DFT results

| Crystal | Space group | Case | Functional | Defect formation energy without geometry optimisation [eV] | Change in total magnetic moment [μB] |
|---|---|---|---|---|---|
| Mg2VO3(PO4) | Cm | neutral Mg vacancy, Mg-rich | r2SCAN | 11.17 | 2 |